DFT results

According to DD-PBE0 on HSE06 geometries, Pb_Zr in m-ZrO2 (charge +1, spin 1/2, about C1 symmetry, nucleus: Zr with 7 O at 2.08 to 2.23 Å, 2.08 Å from the atom with the most spin) (remark: the isotropic part is numerically unsure by about 3 MHz; the isotropic part lacks core polarization) has an a_iso(⁹¹Zr) of 11.2 MHz.

At the HSE06 hybrid DFT level, Zr_Hf–Ta_Hf in ferroelectric orthorhombic HfO2 (charge -1, spin 1, about C1 symmetry, nucleus: Zr with 7 O at 2.06 to 2.32 Å, part of the defect, 3.34 Å from the atom with the most spin) (remark: hardly checked against measurements for such a metal; the isotropic part is numerically unsure by about 3 MHz; the electron may be partly the host's own; the isotropic part lacks core polarization) shows an a_iso(⁹¹Zr) of 5.53 MHz.